Computed values

Crystal  Symmetry  Theory  Result
Sr2Cu2CdGe3  Amm2  OFR2  D(E) averaged from about 0.2 eV below to about 0.2 eV above EF 0.492 states/eV per atom
Pd2S3  R-3m, no. 166  rVV10  D(E) averaged from about 0.2 eV below to about 0.2 eV above EF 0.593 states/eV per atom; VRH shear modulus G 30.60 GPa; Young's modulus (Voigt–Reuss–Hill average) 80.74 GPa; elastic stiffness coefficient c11 128.0 GPa; elastic stiffness coefficient c12 68.48 GPa; elastic stiffness coefficient c13 51.63 GPa